Density: calculated and measured

### o-Ni4B3
| source | value | notes |
|---|---|---|
| r2SCAN meta-GGA | 7.72 g/cm³ | calculated |
| DFT (PBEsol) | 7.77 g/cm³ | calculated |
| measured | 7.55 g/cm³ | o-Ni4B3, orthorhombic |

### KYW2O8 (C2/c)
| source | value | notes |
|---|---|---|
| r2SCAN meta-GGA | 6.56 g/cm³ | calculated |
| measured | 6.5 g/cm³ | single crystal |

### wurtzite CdTe (P63mc)
| source | value | notes |
|---|---|---|
| DFT (PBE) | 5.493 g/cm³ | calculated |
| DFT-LDA | 6.014 g/cm³ | calculated |
| r2SCAN meta-GGA | 5.647 g/cm³ | calculated |
| measured | 5.9 g/cm³ | wurtzite, 300 K |

### face-centered cubic Pt
| source | value | notes |
|---|---|---|
| r2SCAN meta-GGA | 21.18 g/cm³ | calculated |
| DFT (PBE) | 20.75 g/cm³ | calculated |
| DFT-LDA | 21.95 g/cm³ | calculated |
| measured | 21.4 g/cm³ | at STP |
| measured | 21.45 g/cm³ | pure |
| measured | 21.5 g/cm³ | fc cubic, 293 K |

### YB4 (P4/mbm)
| source | value | notes |
|---|---|---|
| DFT (PBE) | 4.33 g/cm³ | calculated |
| r2SCAN meta-GGA | 4.33 g/cm³ | calculated |
| DFT-LDA | 4.501 g/cm³ | calculated |
| measured | 4.36 g/cm³ | tetragonal, theoretical (X-ray) density |
| measured | 4.32 g/cm³ | tetragonal, calculated from lattice parameters |
| measured | 4.356 g/cm³ | X-ray density |

### MnPtSb (F-43m)
| source | value | notes |
|---|---|---|
| DFT (PBEsol) | 10.66 g/cm³ | calculated |
| r2SCAN meta-GGA | 10.3 g/cm³ | calculated |
| DFT (PBE) | 10.21 g/cm³ | calculated |
| measured | 10.38 g/cm³ | C1b, slowly cooled from 850 C, ordered |

### PbAl(OH)2F3 (P-1)
| source | value | notes |
|---|---|---|
| r2SCAN+rVV10 | 5.58 g/cm³ | calculated |
| DFT (PBE) | 5.197 g/cm³ | calculated |
| HSE06 hybrid DFT | 5.308 g/cm³ | calculated |
| measured | 5.47 g/cm³ | artroeite, single crystal, X-ray cell |
| measured | 5.36 g/cm³ | artroeite, single crystal, specific gravity |

### Mn2GaC MAX phase
| source | value | notes |
|---|---|---|
| r2SCAN+rVV10 | 7.11 g/cm³ | calculated |
| DFT (PBE) | 7.17 g/cm³ | calculated |
| r2SCAN meta-GGA | 7.05 g/cm³ | calculated |
| measured | 6.96 g/cm³ | theoretical density from lattice parameters |

### KCa(NH2)3 (P21/c)
| source | value | notes |
|---|---|---|
| r2SCAN meta-GGA | 1.75 g/cm³ | calculated |
| measured | 1.7 g/cm³ | single crystal, measured density |

### UGeSe (P4/nmm)
| source | value | notes |
|---|---|---|
| DFT (PBE) | 9.9 g/cm³ | calculated |
| r2SCAN meta-GGA | 9.4 g/cm³ | calculated |
| measured | 9.86 g/cm³ | tetragonal, calculated from X-ray lattice parameters |

### GdP (Fm-3m)
| source | value | notes |
|---|---|---|
| DFT (PBEsol) | 6.915 g/cm³ | calculated |
| r2SCAN meta-GGA | 6.6 g/cm³ | calculated |
| DFT (PBE) | 6.63 g/cm³ | calculated |
| measured | 6.668 g/cm³ | X-ray |

### double perovskite Ba2CaTeO6
| source | value | notes |
|---|---|---|
| DFT (PBE) | 5.85 g/cm³ | calculated |
| DFT (PBEsol) | 6.039 g/cm³ | calculated |
| HSE06 hybrid DFT | 6.03 g/cm³ | calculated |
| measured | 6.04 g/cm³ | perovskite-type, X-ray density |